{"formula": "β-SiC", "case": "B at an interstitial site, BTE-RTA, T = 300 K, q = +3, n_def = 1e20 cm⁻³, carrier-phonon scattering not included", "xc": "PBEsol (partly with r2SCAN force constants) + T-matrix and Boltzmann transport", "remark": "the same calculation in r2SCAN missed its lab check on dopants that give free carriers; the defect's scattering is probably a little low; may not be converged in the phonon mesh", "phonon frequency (below which 50% of the heat is carried) [THz]": 4.0, "phonon mean free path (below which 50% of the heat is carried) [nm]": 940}
{"formula": "C", "sg": "Fd-3m", "case": "interstitial B, neutral, 1 unpaired electron, 1e20 defects/cm³, 300 K, relaxation-time approximation", "xc": "PBEsol (partly with r2SCAN force constants) + T-matrix and Boltzmann transport", "remark": "the same calculation in r2SCAN missed its lab check; leaves out scattering by the defect's spin or reorientation; from a small supercell, whose images affect the defect strongly", "phonon frequency (below which 50% of the heat is carried) [THz]": 5.2, "phonon mean free path (below which 50% of the heat is carried) [nm]": 1900}
{"formula": "GaInZnO4", "sg": "R3m, no. 160", "case": "Ca on the In site, ordered model, q = -1, n_def = 1×10²⁰ cm⁻³, T = 300 K, BTE-RTA without phonon-carrier scattering", "xc": "PBEsol (partly with r2SCAN force constants) + T-matrix and Boltzmann transport", "remark": "the same calculation in r2SCAN missed its lab check on dopants that give free carriers; the defect's scattering is probably a little low; the real, disordered material conducts heat much less well", "phonon frequency (below which 50% of the heat is carried) [THz]": 1.6, "phonon mean free path (below which 50% of the heat is carried) [nm]": 210}
{"formula": "ZB GaAs", "case": "Na on the Ga site, BTE-RTA, T = 300 K, q = -2, n_def = 1e20 cm⁻³, carrier-phonon scattering not included", "xc": "r2SCAN + T-matrix and Boltzmann transport", "remark": "this method missed its lab check on dopants that give free carriers; the defect's scattering is probably a little low", "phonon frequency (below which 50% of the heat is carried) [THz]": 2.1, "phonon mean free path (below which 50% of the heat is carried) [nm]": 84}
{"formula": "BN", "sg": "F-43m, no. 216", "case": "P on the B site, BTE-RTA, T = 300 K, q = +2, n_def = 1e20 cm⁻³, carrier-phonon scattering not included", "xc": "PBEsol (partly with r2SCAN force constants) + T-matrix and Boltzmann transport", "remark": "the same calculation in r2SCAN missed its lab check on dopants that give free carriers; the defect's scattering is probably a little low", "phonon frequency (below which 50% of the heat is carried) [THz]": 7.5, "phonon mean free path (below which 50% of the heat is carried) [nm]": 410}